Q: What does rev-vdW-DF2 give for the band of the O-H stretch of weakly hydrogen-bonded OH bonded to Si (one mode per cell) at the reacting site before the step O-SiMe3* + InMe3 → O-InMe2* + SiMe4 (earlier: SiMe3(NMe2) binds at O-H and loses NMe2 as HNMe2) on α-cristobalite SiO$_2$(101) surface with 4.9 single silanol groups per nm² (simulation cell of 1.6 nm²)?
A: The average length of the stretching bonds is 0.976 Å.

Task: estimate the rev-vdW-DF2 result for the band of the Si-Cl stretch of Cl bonded to Si (mixed with the antisymmetric Si-C stretch of C bonded to four Si; 2 modes per cell) at the reacting site after the step SiH2Cl2(g) → SiH2Cl* + Cl* (at the two atoms of one dimer (bare Si and bare C)) on Si(001)-2×1 with all other surface sites capped by H (simulation cell of 2.4 nm²) (remark: the product may have lower forms).
Answer: average length of the stretching bonds 2.079 Å

Task: estimate the r2SCAN+rVV10 result for the band of the Si-N stretch of NH2 bonded to Si (mixed with the motion of the slab's own bonds; 3 modes per cell) at the reacting site after the step N-H* + SiMe3(NMe2) → N-SiMe2(NMe2)* + CH4 on β-Si3N4(0001) with 6.0 NH2 and 6.0 NH per nm² (1.5 nm² cell) (remark: the product may have lower forms).
Answer: average length of the stretching bonds 1.727 Å, Cartesian harmonic force constant k coupling the two atoms along their bond 20.3 eV/Å² and relative weight of the specified vibration in the band 75 %

Q: What does PBEsol give for the band of the symmetric Hf-N stretch of NH bonded to two Hf and Mo (mixed with the antisymmetric Hf-O stretch of O bonded to two Hf and Mo; one mode per cell) at the reacting site after the step N-H* + MoO2Cl2 → N-MoO2Cl* + HCl on aminated m-HfO$_2$(001) carrying 3.8 μ2-NH$_2$ and 3.8 μ2-OH per nm² (simulation cell of 1.1 nm²) (remark: the product may have lower forms)?
A: The average length of the stretching bonds is 2.196 Å.

Q: What does r2SCAN+rVV10 give for the band of the antisymmetric C-H stretch of CH3 bonded to N (2 modes per cell) at the reacting site after the step SiMe3* → SiMe2* + Me* (earlier: SiMe3(NMe2) dissociates at its bond to NMe2) on Ru(0001) (clean) (simulation cell of 1.0 nm²) (remark: the product may have lower forms)?
A: The average length of the stretching bonds is 1.099 Å and the Cartesian harmonic force constant k coupling the two atoms along their bond is 28.0 eV/Å².